DFT results

| crystal | space group | method | remark | net magnetic moment μ [μB per atom] |
|---|---|---|---|---|
| tetragonal La₂MnO₄ | I4/mmm | LDA | not the ground state | 0.6 |